{"formula": "Sc2O2S", "sg": "I4/mmm", "xc": "GGA-PBE", "hole effective mass (harmonic mean over directions) [m_0]": 0.637}
{"formula": "InAlMgO4", "sg": "R3m", "case": "+1.5% shear strain between [11-20] and [0001]", "xc": "GGA-PBE", "remark": "doubtful", "hole effective mass (harmonic mean over directions) [m_0]": 2.466}
{"formula": "cesium silicide (CsSi)", "sg": "No. 142", "case": "under biaxial strain of +2.25% in the (100) plane, other dimensions fixed", "xc": "GGA-PBE", "hole effective mass (harmonic mean over directions) [m_0]": 1.233}
{"formula": "SnSi5", "sg": "Imm2", "xc": "GLLB-SC", "hole effective mass (harmonic mean over directions) [m_0]": 0.212}
{"formula": "BaPTe3", "sg": "No. 14", "xc": "revPBE", "remark": "doubtful", "hole effective mass (harmonic mean over directions) [m_0]": 0.707}
{"formula": "cadmium hafnium tin oxide (Cd4HfSnO8)", "sg": "No. 10", "xc": "GGA-PBEsol", "remark": "doubtful", "hole effective mass (harmonic mean over directions) [m_0]": 1.819}
{"formula": "ordered InCl0.5I0.5", "sg": "No. 38", "xc": "LDA", "hole effective mass (harmonic mean over directions) [m_0]": 0.264}
{"formula": "lanthanum chromium oxide (La2CrO6)", "sg": "No. 121", "xc": "GGA-PBEsol", "remark": "doubtful", "hole effective mass (harmonic mean over directions) [m_0]": 2.305}
{"formula": "2H-CuO2Y", "case": "at 3 GPa", "xc": "r²SCAN+rVV10", "remark": "doubtful", "hole effective mass (harmonic mean over directions) [m_0]": 4.517}
{"formula": "AlAsGaP", "sg": "No. 6", "case": "-1.5% strain applied along the [010] axis", "xc": "GGA-PBEsol", "hole effective mass (harmonic mean over directions) [m_0]": 0.216, "elastic strain energy [meV per atom]": 1.917, "σ (uniaxial, tension positive) [GPa]": -1.860}
{"formula": "half-Heusler HfPdSn", "sg": "No. 216", "xc": "LDA", "hole effective mass (harmonic mean over directions) [m_0]": 0.499}
{"formula": "O5SbV", "sg": "No. 38", "xc": "GGA-PBE", "remark": "doubtful", "hole effective mass (harmonic mean over directions) [m_0]": 2.602}